- Mo(C₆H₆) on Mo(110) with 11.4 preadsorbed O atoms per nm², A = 1.75 nm²: rev-vdW-DF2 (remark: this method missed its lab check on clean surfaces; the layer rearranges into a higher form than its reference, and a lower one may exist; an adsorbate's ring lies on the surface, and has nearly left its metal; the layer has a lower arrangement that the search missed; the clean surface was searched harder than the layer; the clean surface's cell may differ in width; it binds differently on the clean surface) E_ads − E_ads(clean surface), positive if weaker 1.13 eV
- AlH3(N(CH3)3) adsorbed on Al/Sc-terminated Al3Sc(111) precovered with 3.0 (Cp) per nm², A = 2.03 nm²: r²SCAN+rVV10//rev-vdW-DF2 (remark: the same calculation in rev-vdW-DF2 missed its lab check on clean surfaces; the surface itself rearranges; an adsorbed state may be short-lived; it may split as it lands; may include a further rebuilding of the surface; the clean surface's cell may differ in width) E_ads − E_ads(clean surface), positive if weaker 0.35 eV
- Co(acac)3 adsorbed on Co/Si-terminated CoSi(100) precovered with 1.3 acac per nm², 1.56 nm² cell, acac: acetylacetonate: r²SCAN+rVV10//rev-vdW-DF2 (remark: the same calculation in rev-vdW-DF2 missed its lab check on clean surfaces; the slab's lower magnetic state isn't used; it binds differently on the clean surface) E_ads − E_ads(clean surface), positive if weaker 1.49 eV
- HCOOH(ads) on Rh(211) precovered with cyclopentadienyl (Cp) groups at 1.7 per nm², A = 1.78 nm²: optB88-vdW//rev-vdW-DF2 (remark: the same calculation in rev-vdW-DF2 missed its lab check on clean surfaces; the search may have missed a lower arrangement of the layer; the clean surface's cell may differ in width) E_ads − E_ads(clean surface), positive if weaker -0.01 eV
- IrCl₃(ads) on C₂H₅-precovered Ir(111) with a C₂H₅ areal density of 4.8 × 10^14 cm⁻², A = 1.03 nm²: r²SCAN+rVV10//rev-vdW-DF2 (remark: the same calculation in rev-vdW-DF2 missed its lab check on clean surfaces; it may split as it lands) E_ads − E_ads(clean surface), positive if weaker 0.92 eV
- NH₃ adsorbed at Ru(101̄5) with 1.2 nm⁻² of pre-adsorbed chd, 1.69 nm² cell, chd: 1,3-cyclohexadiene: RPBE//rev-vdW-DF2 (remark: the same calculation in rev-vdW-DF2 missed its lab check on clean surfaces; the clean surface's cell may differ in width) E_ads − E_ads(clean surface), positive if weaker 0.23 eV
- SiH3CH3 adsorbed on Ru/Si-terminated CsCl-type RuSi(110) precovered with 8.2 CH3 per nm², A = 0.97 nm²: r²SCAN+rVV10//rev-vdW-DF2 (remark: the same calculation in rev-vdW-DF2 missed its lab check on clean surfaces; the surface itself rearranges; the layer rearranges into a higher form than its reference, and a lower one may exist; it may split as it lands) E_ads − E_ads(clean surface), positive if weaker 1.54 eV
- Ni(iPr-amd)2 adsorbed on Al/Ni-terminated NiAl(110) precovered with 2.4 CH3 per nm², 1.64 nm² cell, iPr-amd: N,N'-diisopropylacetamidinate: optB88-vdW//rev-vdW-DF2 (remark: the same calculation in rev-vdW-DF2 missed its lab check on clean surfaces; it binds differently on the clean surface) E_ads − E_ads(clean surface), positive if weaker -0.36 eV
- SiH3Cl adsorbed on Si-terminated tetragonal WSi2(112) precovered with 12.9 O per nm², 1.24 nm² cell: r²SCAN+rVV10//rev-vdW-DF2 (remark: the same calculation in rev-vdW-DF2 missed its lab check on clean surfaces; the surface itself rearranges; it may split as it lands; may include a further rebuilding of the surface; it binds differently on the clean surface) E_ads − E_ads(clean surface), positive if weaker -0.14 eV
- adsorbed SiH₄ on the silicon-terminated (111) surface of C54-phase TiSi₂ already bearing 6.6 iodine adatoms per square nanometer, A = 1.36 nm²: RPBE//rev-vdW-DF2 (remark: the same calculation in rev-vdW-DF2 missed its lab check on clean surfaces; the surface itself rearranges; an adsorbed state may be short-lived; a pose with a barely broken bond is lower) E_ads − E_ads(clean surface), positive if weaker 0.02 eV
- CH3 adsorbed on Al-terminated RuAl(100) precovered with 1.9 dmbd per nm², 1.61 nm² cell, dmbd: 2,3-dimethylbutadiene: RPBE//rev-vdW-DF2 (remark: the same calculation in rev-vdW-DF2 missed its lab check on clean surfaces; the clean surface's cell may differ in width) E_ads − E_ads(clean surface), positive if weaker 0.09 eV
- SiH3N(CH3)2 adsorbed on Ni/Si-terminated NiSi(111) precovered with 1.9 dmap per nm², 1.54 nm² cell, dmap: 1-dimethylamino-2-propoxide: rev-vdW-DF2 (remark: this method missed its lab check on clean surfaces; an adsorbed state may be short-lived; it may split as it lands; the layer has a lower arrangement that the search missed; the clean surface's cell may differ in width; it binds differently on the clean surface) E_ads − E_ads(clean surface), positive if weaker 0.21 eV
- TiCl4 adsorbed on Al-terminated Al3Ti(110) precovered with 3.6 CH3CH(CH2)CH3 per nm², 1.4 nm² cell: r²SCAN+rVV10//rev-vdW-DF2 (remark: the same calculation in rev-vdW-DF2 missed its lab check on clean surfaces; it binds differently on the clean surface) E_ads − E_ads(clean surface), positive if weaker 1.88 eV
- SiH₃CH₃ adsorbed on the silicon-terminated (112) face of tetragonal MoSi₂ already covered with 12.1 oxygen atoms per square nanometer, A = 1.24 nm²: rev-vdW-DF2 (remark: this method missed its lab check on clean surfaces; the surface itself rearranges; the layer has a lower arrangement that the search missed; may include a further rebuilding of the surface; it binds differently on the clean surface) E_ads − E_ads(clean surface), positive if weaker -0.31 eV
- SiH2Cl2 adsorbed on Si-terminated CoSi2(111) precovered with 4.0 (Cp) per nm², 1.49 nm² cell: optB88-vdW//rev-vdW-DF2 (remark: the same calculation in rev-vdW-DF2 missed its lab check on clean surfaces; the layer has a lower arrangement that the search missed; the clean surface's cell may differ in width) E_ads − E_ads(clean surface), positive if weaker -0.13 eV
- SiH₃Cl on the Si-terminated (110) surface of Mo₃Si precovered with 5.9 I/nm², A = 1.35 nm²: rev-vdW-DF2 (remark: this method missed its lab check on clean surfaces; it binds differently on the clean surface) E_ads − E_ads(clean surface), positive if weaker 1.35 eV
- atomic Cu adsorbed on Al-terminated θ-CuAl₂(001) precovered with 19.2 H per nm², A = 1.46 nm²: optB88-vdW//rev-vdW-DF2 (remark: the same calculation in rev-vdW-DF2 missed its lab check on clean surfaces; the surface itself rearranges) E_ads − E_ads(clean surface), positive if weaker -0.45 eV